DFT results

Formula, Space group, Functional, Result, experiment
Hf₄Pt₅Sn₆, I-4, DFT-PBE, density 12.08 g/cm³; energy above the lowest-energy combination of other phases 47 meV atom⁻¹; cohesive energy 5.63 eV per atom; total density of states (TDOS) at E_F 0.17 per eV per atom, -
Pt₃Pb₂S₂, R-3m, DFT (r2SCAN), density 11.54 g/cm³; total density of states (TDOS) at E_F 0.098 per eV per atom, -
BaPtSi₃, I4mm, DFT (r2SCAN), density 7.01 g/cm³; energy above the lowest-energy combination of other phases 14 meV atom⁻¹; cohesive energy 4.99 eV per atom; total density of states (TDOS) at E_F 0.33 per eV per atom, -
Ca₂Sn₂P₃, R-3m, DFT (r2SCAN), density 3.97 g/cm³; energy above the lowest-energy combination of other phases 51 meV atom⁻¹; cohesive energy 3.72 eV per atom; total density of states (TDOS) at E_F 0.36 per eV per atom, -
CeRh5As3, Cmcm, DFT-PBE, density 9.32 g/cm³; energy above the lowest-energy combination of other phases 105 meV atom⁻¹; cohesive energy 5.26 eV per atom; total density of states (TDOS) at E_F 1.01 per eV per atom, -
KOH·4H₂O, Cm, r2SCAN+rVV10, density 1.82 g/cm³; energy above the lowest-energy combination of other phases 26 meV atom⁻¹; cohesive energy 3.57 eV per atom, -
BaCd2Ge2, I4/mmm, DFT (r2SCAN), density 6.71 g/cm³; energy above the lowest-energy combination of other phases -24 meV atom⁻¹; cohesive energy 2.81 eV per atom; total density of states (TDOS) at E_F 0.17 per eV per atom, -
Fe₂CrO₆, C2, r2SCAN+U, density 2.95 g/cm³, -
Mn₃Se₄, I-42m, DFT (r2SCAN), density 4.52 g/cm³; energy above the lowest-energy combination of other phases 157 meV atom⁻¹; cohesive energy 3.50 eV per atom; total density of states (TDOS) at E_F 0.47 per eV per atom, -
SrMg₂As₂, P-3m1, r2SCAN+rVV10, density 3.83 g/cm³; energy above the lowest-energy combination of other phases -130 meV atom⁻¹; cohesive energy 3.50 eV per atom, -
InBr, Cmcm, r2SCAN+U, density 4.97 g/cm³, "density 4.96 g/cm³ (orthorhombic, 298 K)"
Cs2SiAs2, Ibam, DFT-PBE, density 3.95 g/cm³; energy above the lowest-energy combination of other phases -100 meV atom⁻¹; cohesive energy 2.86 eV per atom, -
ZrMoI7, C2/m, r2SCAN+rVV10, density 4.97 g/cm³; energy above the lowest-energy combination of other phases 19 meV atom⁻¹; cohesive energy 3.20 eV per atom, -
K₃Li₄Fe₂S₆, C2/m, DFT (r2SCAN), density 2.38 g/cm³; energy above the lowest-energy combination of other phases -8 meV atom⁻¹; cohesive energy 3.68 eV per atom, -
CoCr2Se4, C2/m, DFT (r2SCAN), density 5.98 g/cm³; cohesive energy 3.79 eV per atom, -
LiSc₆Mg, P-6m2, DFT-PBE, density 2.62 g/cm³; energy above the lowest-energy combination of other phases 116 meV atom⁻¹; cohesive energy 3.38 eV per atom; total density of states (TDOS) at E_F 1.37 per eV per atom, -
Nd4Sb3, I-43d, r2SCAN+rVV10, density 7.39 g/cm³; energy above the lowest-energy combination of other phases 9 meV atom⁻¹; total density of states (TDOS) at E_F 0.99 per eV per atom, -
LiTaCoGa, F-43m, DFT-PBE, density 9.45 g/cm³; cohesive energy 4.42 eV per atom; total density of states (TDOS) at E_F 0.23 per eV per atom, -
TaCoB₂, Pnma, DFT-PBE, density 11.37 g/cm³; cohesive energy 7.05 eV per atom; total density of states (TDOS) at E_F 0.42 per eV per atom, -
Na₂ZnGe, Cmcm, DFT (r2SCAN), density 3.35 g/cm³; energy above the lowest-energy combination of other phases -47 meV atom⁻¹; total density of states (TDOS) at E_F 0.06 per eV per atom, -
Cs₂PbSn, C2, DFT (r2SCAN), density 4.62 g/cm³; cohesive energy 2.21 eV per atom, -
Sr2FeRuO6, I4/m, DFT (r2SCAN), density 5.91 g/cm³, -
EuPt₄Cu, P-6m2, DFT (r2SCAN), density 15.41 g/cm³; energy above the lowest-energy combination of other phases 13 meV atom⁻¹; cohesive energy 5.43 eV per atom; total density of states (TDOS) at E_F 1.17 per eV per atom, -
Rh₈IrAg₃Zn₁₂, I4/mmm, DFT (r2SCAN), density 10.73 g/cm³; energy above the lowest-energy combination of other phases 3 meV atom⁻¹; cohesive energy 3.58 eV per atom; total density of states (TDOS) at E_F 0.20 per eV per atom, -
Ba₃CuO₅, I4/mcm, DFT (r2SCAN), density 5.99 g/cm³; energy above the lowest-energy combination of other phases 103 meV atom⁻¹; cohesive energy 4.77 eV per atom; total density of states (TDOS) at E_F 0.32 per eV per atom, -
SmAg₆In, Fm-3m, DFT (r2SCAN), density 9.69 g/cm³; energy above the lowest-energy combination of other phases 222 meV atom⁻¹; total density of states (TDOS) at E_F 0.32 per eV per atom, -
LiY5Mo2O12, Cm, r2SCAN+U, density 5.47 g/cm³; energy above the lowest-energy combination of other phases 3 meV atom⁻¹, -
MgCd₂Tl, I4/mmm, DFT (r2SCAN), density 8.15 g/cm³; cohesive energy 1.47 eV per atom; total density of states (TDOS) at E_F 0.34 per eV per atom, -
vanadium(III) oxybromide, R-3, DFT-PBE, density 4.11 g/cm³; energy above the lowest-energy combination of other phases 163 meV atom⁻¹; cohesive energy 4.80 eV per atom, VOBr (Pmmn): density 4.53 g/cm³ (X-ray density)
RbKO, R-3m, rev-vdW-DF2, density 2.97 g/cm³; energy above the lowest-energy combination of other phases 25 meV atom⁻¹, -
RbInS2, I4/mcm, DFT (r2SCAN), density 3.94 g/cm³, -
Mn₂O₃F, Amm2, r2SCAN+rVV10, density 4.86 g/cm³; cohesive energy 4.99 eV per atom, -